DFT results

When a Sr-on-Bi substitution (Sr_Bi) in bismuth oxytelluride (Bi2O2Te) (space group I4/mmm, No. 139) (1 out of 10) is calculated with PBEsol, the DOS within ~0.4 eV of EF is 0.172 states/eV per atom.
We ran LDA on a neutral Se-on-Te antisite (site 1 of 3) in Cd5ZnSe3Te3 (space group P3m1) (36-atom cell, from the pure elements) (remark: doubtful: it includes the strain energy of another functional's geometry) and found that its defect formation energy is -0.24 eV.
When neutral antisite Ba on the Sr sublattice (Ba_Sr) in ordered Ba0.5Sr0.25Ca0.25 (space group P4mm, No. 99) (32-atom supercell, elemental reference states) is calculated with PET-OMAD-S (machine-learned potential), the defect formation energy is -0.01 eV.
When neutral antisite Nb on the W sublattice (Nb_W) (site 3 of 3) in NbW3S5Se3 (space group P3m1, No. 156) (36-site supercell) is calculated with LDA, the DOS within ~0.4 eV of EF is 0.312 states/eV per atom.
We ran r2SCAN on Fe3Co5 (space group R-3m, No. 166) and found that its DOS within ~0.4 eV of EF is 0.663 states/eV per atom, its spin polarization around the Fermi energy is -59.48 % and its highest spin moment of any atom is 3.063 μB.
When a (11-20)-oriented ordered In0.2Ga0.2Al0.6P surface (space group R3m, No. 160) (thickness t = 7.8 Å) is calculated with r2SCAN, the CBM depth below vacuum is 4.12 eV.
When a Rb-on-Ba substitution (Rb_Ba) in Ba3NiO4 (space group R-3c, No. 167) (1 out of 12) is calculated with HSE06 (remark: doubtful), the calculated width of the largest electronic gap close to EF is 1.887 eV.
We ran OFR2 on Be2Hf (space group Cmmm, No. 65) and found that its DOS within ~0.4 eV of EF is 0.566 states/eV per atom.